Formula	Space group	System	Method	Perpendicular strain ε⊥ along the (0001) normal [%]
MoSeTe	P-3m1	+1% equibiaxial strain in (0001)	rev-vdW-DF2	-0.494
HfZrTiN3	P3m1	+2.25% equibiaxial strain in (0001)	PBEsol	-1.790
Ta6C2N	P312	+1.5% equibiaxial strain in (0001)	PBE	-1.139
GeSi2	P-3m1	-2.4% equibiaxial strain in (0001)	PBEsol	1.107
ordered K0.5Na0.5I	R-3m	-1.5% equibiaxial strain in (0001)	PBEsol	1.502
ordered AlP0.5As0.5	P3m1	+2% equibiaxial strain in (0001)	PBE	-0.884
ordered Ga0.5Al0.5N	P3m1	-1.6% equibiaxial strain in (0001)	PBE	0.748
Ga6AsN5	P31m	+1.6% biaxial strain in the (0001) plane	PBE	-0.720